Calculated properties

| formula | system | theory | remark | result |
|---|---|---|---|---|
| (0001) face of wurtzite-structure ZnO after hydroxylation, carrying 5.6 OH bridges per nm² | surface Zn atom (bonded to 3 O, and to Cl of the adsorbate; 1.4 Å below the adsorbate-free surface's top heavy atom; Zn-O 1.92 to 1.96 Å, Zn-adsorbate Cl 2.41 Å) beside intact adsorbed HfCl4, coverage 0.92 per nm² | PBEsol ΔSCF on r2SCAN+rVV10 geometries | its lab check passed, but had no case like this; the slab has an unscreened polarization field; the slab's own field lowers the top's lines by roughly 0.2 eV against the substrate's; a bond of the surface opens | Zn 2p3/2 core-level shift with respect to the substrate line 0.37 eV |
| Pt(111) (clean surface) | Zn atom (bonded to 3 Pt of the surface) of the adsorbed product of the step ZnEt* → Zn* + Et* (earlier: ZnEt2 dissociates at its bond to Et), coverage 0.94 per nm² | r2SCAN ΔSCF on r2SCAN+rVV10 geometries | not checked against measurements; the program warned about the relaxation's electronic state; the product may have lower forms | work-function-corrected Zn 2p3/2 core-level shift relative to Zn bonded to 2 C in gaseous ZnEt2 (adsorbate-free surface Φ added) -1.77 eV; initial-state part of the Zn 2p3/2 shift (relative to Zn bonded to 2 C in gaseous ZnEt2, after adding the adsorbate-free surface's work function) 1.36 eV; final-state (screening) part of the Zn 2p3/2 shift (relative to Zn bonded to 2 C in gaseous ZnEt2, after adding the adsorbate-free surface's work function) -3.13 eV |
| clean (10-10) surface of β-Si3N4 | Zn atom (in C2H5Zn; bonded to C, and to 2 N of the surface) of reacted ZnEt2 (split into C2H5Zn (on N) and C2H5 (on Si)), coverage 0.76 per nm² | HSE06 ΔSCF on r2SCAN+rVV10 geometries | not checked against measurements; other products may be lower | Zn 2p3/2 core-level shift vs. Zn bonded to 2 C in gas-phase diethylzinc -1.24 eV |
| bare Al(111) | Zn atom (bonded to 7 Al of the surface) of the adsorbed product of the step ZnEt* → Zn* + Et* (earlier: ZnEt2 dissociates at its bond to Et), coverage 0.91 per nm² | r2SCAN ΔSCF on r2SCAN+rVV10 geometries | not checked against measurements; the product may have lower forms | work-function-corrected Zn 2p3/2 core-level shift relative to Zn bonded to 2 C in gaseous ZnEt2 (adsorbate-free surface Φ added) -2.77 eV; initial-state part of the Zn 2p3/2 shift (relative to Zn bonded to 2 C in gaseous ZnEt2, after adding the adsorbate-free surface's work function) 1.09 eV; final-state (screening) part of the Zn 2p3/2 shift (relative to Zn bonded to 2 C in gaseous ZnEt2, after adding the adsorbate-free surface's work function) -3.86 eV |